DFT results

Formula  Symmetry  Method  DOS at E_F [per eV per atom]
CaPd9In2  P4/mmm  r2SCAN  0.73
TaPd2Zn  P4/mmm  r2SCAN  0.46
HfRu3B  Pm-3m  r2SCAN  0.40
ZrTiN  Pmmn  r2SCAN  0.61